DFT results

Formula; Space group; System; Functional; Remark; Result
rhombohedral ZnMn2C; R-3m; -; r²SCAN; -; bulk modulus 132 GPa
monoclinic sodium manganese dioxide; P2_1/c; -; a test of r2SCAN+U's magnetic order (no splitting calculated); -; mean altermagnetic splitting in HSE06 0.000 eV
monoclinic Zn2Cu3O5; P2/m; -; r²SCAN; -; "largest atomic moment 0.61 μB; magnetisation 0.00 T; lead of parallel spins over the best other order -56 meV per magnetic atom"
hexagonal Co13Y3B2; P6/mmm; double counting: fixed, bands: pbesol, kelvin: 600; PBEsol+DMFT at 600 K with a fixed double counting, paramagnetic; -; "paramagnet's gap by DMFT 0.0 eV; mass enhancement by DMFT 2.16; electronic heat capacity coefficient γ by DMFT, per formula unit 208.1 mJ/(mol K²); paramagnet's largest lasting local moment along one axis by DMFT 0.90 μB; largest instantaneous local moment along one axis by DMFT 1.62 μB"
MnAuSi2; P1; -; r²SCAN; -; "largest atomic moment 2.71 μB; magnetisation 0.01 T; size of the spin polarisation at Fermi level 11 %"
trigonal NiCo2; P-3m1; -; r2SCAN+rVV10; -; net magnetic moment 1.43 μB/atom
Cu3Be2O5; C2; -; r2SCAN+U; -; net magnetic moment 0.00 μB/atom
triclinic WAlBaNaO6; P1; (001) face; r²SCAN; may be polar; surface energy 0.97 J/m2
trigonal Mg3Sb2As4; P-3m1; -; r2SCAN+rVV10; -; "density 4.87 g/cm³; energy above competing phases 42 meV/atom; cohesive energy 2.99 eV/atom; states at Fermi level 0.11 per eV per atom"
orthorhombic Zn3Mn2V5; Pmma; -; r²SCAN; -; volume 13.6 Å³/atom
trigonal AlGaCr2V2; P3m1; (10-14) face; r²SCAN; -; surface energy 2.21 J/m2
triclinic Bi2Ta2O; P1; -; r2SCAN+rVV10; -; "density 11.59 g/cm³; energy above competing phases 108 meV/atom; cohesive energy 5.71 eV/atom; states at Fermi level 0.31 per eV per atom"